Sr2MnAs2 [Cmc21] / r²SCAN+rVV10 and HSE06 / largest longitudinal e 0.54 C/m² / largest longitudinal d 14.2 pC/N / largest shear d 23.7 pC/N / size of hydrostatic d 2.0 pC/N / largest longitudinal g 105 mV m/N / largest thickness coupling k2 3.5 %
Ca2 Hf1 O6 Zr1 [P2$_{1}$/c, monoclinic], n-type conduction / HSE06 + SOC / highest power factor over relaxation time (300 K) 12 ×10¹⁰ W/(m K² s) / highest power factor over relaxation time (600 K) 38 ×10¹⁰ W/(m K² s) / highest power factor over relaxation time (900 K) 63 ×10¹⁰ W/(m K² s)
Fe(C$_{4}$H$_{4}$N$_{8}$)(SCN)$_{2}$·2H$_{2}$O [P-1, triclinic] / r²SCAN and r²SCAN+rVV10 / highest polar longitudinal frequency 3414 cm-1
K1 Pr1 Se4 Si1 [P2$_{1}$, monoclinic], at 600 K / r²SCAN+rVV10 / median free path (heat carriers) 6.4 nm / median speed (heat carriers) 1.6 km/s / median lifetime (heat carriers) 3.5 ps
Cu2 Ni1 Zn1 [P4/mmm, tetragonal] / DFT-r2SCAN / rms displacement along one axis at 0 K (Ni) 0.042 Å / rms displacement along one axis at 0 K (Cu) 0.041 Å / rms displacement along one axis at 0 K (Zn) 0.041 Å
PdPtS2 [Pmna], at 600 K / DFT-r2SCAN / lattice thermal conductivity (a) 16 W/(m K) / lattice thermal conductivity (b) 17 W/(m K) / lattice thermal conductivity (c) 18 W/(m K)
Au1 Ba2 Cu1 [Pmc2$_{1}$, orthorhombic] / DFT-r2SCAN / superconducting temperature at other mu star (0.10) 0.13 K / superconducting temperature at other mu star (0.16) 0.00 K
Ca4 S1 Se1 Te2 [P2/m, monoclinic], n-type conduction / r²SCAN + SOC / Seebeck coefficient at 600 K (doping 1e+18 per cm³) -585 μV/K / Seebeck coefficient at 600 K (doping 1e+19 per cm³) -388 μV/K / Seebeck coefficient at 600 K (doping 1e+20 per cm³) -199 μV/K / Seebeck coefficient at 600 K (doping 1e+21 per cm³) -62 μV/K